DFT results

crystal & functional & remark & heat of reaction at 298 K (ΔH) [eV] \\
\hline
reaction NiCl2(g) + SiH3Cl(g) → NiSi(s) + Cl2(g) + H2(g) + HCl(g) & ωB97M-V with measured sublimation enthalpies and rev-vdW-DF2's formation energy of the solid & this method missed its lab check & 0.29 \\